With r2SCAN+rVV10, we obtain for HfSn4Se7Te3 (space group P3m1) a density of states N(E) averaged over approximately E_F ± 0.4 eV of 0.201 states/eV per atom.
Calculations on La8Y2Sb2SeS3 (space group C2/m) with HSE06 yield a density of states N(E) averaged over approximately E_F ± 0.4 eV of 0.738 states/eV per atom.
Calculations on AgTe2O5 (space group C2/c) (biaxially strained by -1.6% in the (001) plane) with rev-vdW-DF2 yield a density of states N(E) averaged over approximately E_F ± 0.4 eV of 0.244 states/eV per atom, a total energy per atom referenced to zero strain of 2.952 meV/atom and an average in-plane stress (tensile positive) of -1.869 GPa.
Calculations on Mn13Fe3 (space group Amm2) (biaxially strained by +2.4% in the (100) plane) with PBEsol (remark: doubtful) yield a density of states N(E) averaged over approximately E_F ± 0.4 eV of 1.245 states/eV per atom, an electron spin polarization in an energy window around E_F of -9.56 %, a largest atomic spin magnetic moment of 1.567 Bohr magnetons, a total energy per atom referenced to zero strain of 9.872 meV/atom and an average in-plane stress (tensile positive) of 5.840 GPa.
Calculations on Sc2W2BC2 (space group P1) (biaxially strained by +1.6% in the (001) plane) with v2-sregTM yield a density of states N(E) averaged over approximately E_F ± 0.4 eV of 0.435 states/eV per atom.
Calculations on La4PdPt3Si4 (space group C2) with r2SCAN yield a density of states N(E) averaged over approximately E_F ± 0.4 eV of 0.605 states/eV per atom.
Calculations on Nb4TiSe8Te2 (space group P3m1) with LAK yield a density of states N(E) averaged over approximately E_F ± 0.4 eV of 0.512 states/eV per atom.
Calculations on Hf2Ta3Si4 (space group P21/c) with optB88-vdW yield a density of states N(E) averaged over approximately E_F ± 0.4 eV of 0.342 states/eV per atom.
Calculations on Ti2SnMoS8 (space group Pmm2) (constrained to the Ti2VMoS8 lattice) with GFN1-xTB (tight binding) (remark: doubtful: it relaxed to a cell whose proportions differ from the given one's by over 8%) yield a density of states N(E) averaged over approximately E_F ± 0.4 eV of 0.849 states/eV per atom.
Calculations on Cu10AlPt (space group P-62m) with PBEsol yield a density of states N(E) averaged over approximately E_F ± 0.4 eV of 0.361 states/eV per atom.
With PBEsol, we obtain for AuAgPd6In4 (space group P3m1) (constrained to the AuAgCu6In4 lattice) a density of states N(E) averaged over approximately E_F ± 0.4 eV of 0.334 states/eV per atom.
Calculations on Co2Pt2NiAl (space group C2/m) (↑↑ spin arrangement) with PBEsol+SOC yield a density of states N(E) averaged over approximately E_F ± 0.4 eV of 1.096 states/eV per atom, a largest atomic spin magnetic moment of 1.492 Bohr magnetons and a largest magnitude of the atomic orbital moment μ_L of 0.058 Bohr magnetons.